{"compound": "tetragonal WO3", "space_group": "P4/nmm", "system": "neutral missing O atom (v(O)) (next to 1 W), simulation box of 32 atoms", "method": "DFT (PBE)", "calculated largest energy gap near the Fermi level [eV]": 0.808, "calculated E_LUMO − E_HOMO [eV]": 0.000, "lab value": "undoped WO3 (γ, monoclinic I): band gap 2.6 eV (298 K)"}
{"compound": "AuCuSn2", "system": "thin film exposing the (010) face, t_film ≈ 11 Å, surface ∥ parent {0001}_hex, In replacing the outermost Sn", "method": "r2SCAN meta-GGA", "remark": "doubtful", "D(E) averaged from about 0.2 eV below to about 0.2 eV above EF [states/eV per atom]": 0.520}
{"compound": "HfN", "space_group": "P63/mmc", "system": "(10-10) surface, 10.8 Å film", "method": "DFT (PBEsol)", "mean distance to the closest neighbouring atom [Å]": 2.206, "slab thickness d between the centres of the outermost atoms [Å]": 9.485, "smallest interatomic separation [Å]": 2.162}
{"compound": "4H-Ba0.5Sr0.5MnO3", "method": "r2SCANh", "remark": "not the ground state; doubtful: it includes the strain energy of another functional's geometry", "enthalpy of mixing ΔH_mix from the P63/mmc end members SrMnO3 and BaMnO3 [meV atom⁻¹]": 26.63}
{"compound": "Sb2SeTe2", "space_group": "Cm", "method": "r2SCAN+rVV10", "remark": "doubtful: it includes the strain energy of another functional's geometry", "enthalpy of formation [eV per atom]": -0.18}
{"compound": "RuCoSi2", "space_group": "P21", "system": "(001) surface, 13.7 Å film", "method": "DFT (PBEsol)", "surface energy γ [J/m2]": 2.11}
{"compound": "WMoTe4", "space_group": "Pmn21", "method": "PBE+D3(BJ)", "cell parameter a [Å]": 3.485, "b [Å]": 6.293, "unit-cell edge length c [Å]": 13.41, "D_calc [g/cc]": 8.923, "mean distance to the closest neighbouring atom [Å]": 2.738, "mean layer spacing [Å]": 6.704}
{"compound": "CoNiSi2(010) slab", "space_group": "Pmc2_1", "system": "film 5.8 angstroms in thickness", "method": "DFT-LDA", "D(E) averaged from about 0.2 eV below to about 0.2 eV above EF [states/eV per atom]": 0.739}
{"compound": "SrTiO3", "space_group": "Amm2", "method": "DFT (PBE)", "cell parameter a [Å]": 3.930, "b [Å]": 5.592, "unit-cell edge length c [Å]": 5.612, "D_calc [g/cc]": 4.941, "mean distance to the closest neighbouring atom [Å]": 2.062, "average nearest-neighbor distance around Sr (CN = 12) [Å]": 2.795, "lab value": "SrTiO3 (Pm-3m): density 5.12 g/cm³ (293 K)"}
{"compound": "PtAg3Cu4", "space_group": "R3m", "method": "EAM (force field)", "B0 [GPa]": 123}
{"compound": "TiSn3O8", "space_group": "P3m1", "method": "r2SCAN meta-GGA", "volume [A^3/atom]": 27.7}
{"compound": "MgCdS2", "space_group": "R3m", "system": "(11-20) surface, 6.1 Å film", "method": "DFT (PBEsol)", "surface energy γ [J/m2]": 0.56}
{"compound": "AsSbSTe2", "space_group": "R3m", "system": "P-on-S substitution (P(S)), 1 out of 7", "method": "PET-OMAD-S (machine-learned potential)", "energy of substitution [eV]": 0.38}
{"compound": "ilmenite-type ZnGeO3", "space_group": "R-3", "system": "(11-20) surface, 7.5 Å film", "method": "DFT-LDA", "remark": "doubtful: it includes the strain energy of another functional's geometry", "surface energy γ [J/m2]": 1.45}
{"compound": "RuIr(001) slab", "space_group": "Pmmn", "system": "film 19.0 angstroms in thickness", "method": "DFT (PBE)", "D(E) averaged from about 0.2 eV below to about 0.2 eV above EF [states/eV per atom]": 1.219}
{"compound": "TiSi2O6", "space_group": "C222", "system": "F-on-O substitution (F(O)) (next to 2 Si), F doping level: 16.7%", "method": "mBJ", "calculated largest energy gap near the Fermi level [eV]": 3.675, "calculated E_LUMO − E_HOMO [eV]": 0.000}
{"compound": "MgV2O6(110) slab", "space_group": "C2/m", "system": "film 6.5 angstroms in thickness", "method": "DFT (PBEsol)", "surface energy γ [J/m2]": 0.48}
{"compound": "KAuS", "space_group": "Cmcm", "method": "WC", "enthalpy of formation [eV per atom]": -0.74}
{"compound": "TiSi", "space_group": "Cmmm", "system": "neutral antisite Si on the Ti sublattice (Si(Ti)), simulation box of 32 atoms", "method": "TPSS", "D(E) averaged from about 0.4 eV below to about 0.4 eV above EF [states/eV per atom]": 0.602}
{"compound": "Li5TlIn", "space_group": "R3m", "method": "r2SCAN meta-GGA", "D(E) averaged from about 0.2 eV below to about 0.2 eV above EF [states/eV per atom]": 0.306}
{"compound": "ordered Ba0.5Sr0.5Hf0.5Ti0.5O3", "space_group": "F-43m", "method": "DFT (PBE)", "D_calc [g/cc]": 6.671, "mean distance to the closest neighbouring atom [Å]": 2.180, "cell parameter a [Å]": 8.168, "average nearest-neighbor distance around Ti (CN = 6) [Å]": 1.990, "average nearest-neighbor distance around Hf (CN = 6) [Å]": 2.094}
{"compound": "PtCuAl3", "space_group": "P3m1", "system": "Co-on-Cu substitution (Co(Cu)), 1 out of 6", "method": "DFT (PBEsol)", "D(E) averaged from about 0.4 eV below to about 0.4 eV above EF [states/eV per atom]": 0.207}
{"compound": "ordered InTe0.5Se0.25S0.25", "space_group": "Pm", "method": "MACE-MPA-0+D3(BJ) (machine-learned potential)", "VRH shear modulus G [GPa]": 11.14, "Hill Young's modulus EH [GPa]": 28.13, "Poisson's ratio (Voigt–Reuss–Hill average)": 0.263}
{"compound": "ordered PbS0.25Se0.25Te0.5", "space_group": "R3m", "system": "Cl-on-S substitution (Cl(S)), 1 out of 4", "method": "DFT (PBE)", "remark": "doubtful: it includes the strain energy of another functional's geometry", "energy of substitution [eV]": -0.26}
{"compound": "wurtzite AlN", "system": "neutral native N interstitial (N(i)), supercell of 36 atoms, under nitrogen-rich conditions", "method": "PBE+D3(BJ)", "remark": "doubtful: it includes the strain energy of another functional's geometry", "E_form [eV]": 4.72}
{"compound": "ZrN", "system": "thin film exposing the (10-10) face, thickness ≈ 8 Å", "method": "HSE06 hybrid DFT", "calculated energy gap [eV]": 0.00}
{"compound": "B1 RbF(001) slab", "system": "film 11.5 angstroms in thickness", "method": "DFT (PBE)", "mean distance to the closest neighbouring atom [Å]": 2.829, "slab thickness d between the centres of the outermost atoms [Å]": 8.613, "smallest interatomic separation [Å]": 2.818}
{"compound": "Cs2MnHF5", "space_group": "I4mm", "method": "DFT (PBEsol)", "enthalpy of formation [eV per atom]": -2.34}
{"compound": "ScHO2", "space_group": "Cmc2_1", "system": "N-on-O substitution (N(O)) (3-fold site), N doping level: 25%", "method": "r2SCAN+D3(BJ)", "remark": "doubtful", "largest local magnetic moment (spin contribution) [μ_B]": 0.587}
{"compound": "AgGaSbCl(11-20) slab", "space_group": "R3m", "system": "film 8.7 angstroms in thickness", "method": "DFT (PBE)", "surface energy γ [J/m2]": 0.20}
{"compound": "Ti2CoCu(010) slab", "space_group": "P2_1/m", "system": "film 4.5 angstroms in thickness", "method": "r2SCAN meta-GGA", "remark": "doubtful: it includes the strain energy of another functional's geometry", "surface energy γ [J/m2]": 2.26}
{"compound": "TaMo2SbN2", "space_group": "P4mm", "method": "DFT (PBEsol)", "enthalpy of formation [eV per atom]": -0.16}